Computed values

* orthorhombic V$_{11}$Mo [#71], +0.75% uniaxial deformation along [010]: DFT (LDA) computed band gap 0.00 eV
* TaW2B4 [Immm], +3.38% shear strain between [100] and [010]: rSCAN computed band gap 0.00 eV
* orthorhombic YNiAlGa [#36]: WC computed band gap 0.00 eV
* triclinic C$_{4}$H$_{9}$NO$_{2}$Se [#2], pressurized to 1.5 GPa: B3LYP+SOC computed band gap 5.30 eV